Calculated properties

When Rb2YScS4 in P-3m1 is calculated with GGA-PBEsol, the volume is 24.9 Å^3/atom. We ran r²SCAN on HgCd₂Se₂Te in P3m1 and found that its volume is 31.0 Å^3/atom. When CoMnGe in P6̄2m is calculated with MACE-MPA-0 (machine-learned potential), the volume is 13.1 Å^3/atom. We ran r²SCAN on Ir₂TbB₂ in Fddd and found that its volume is 14.6 Å^3/atom.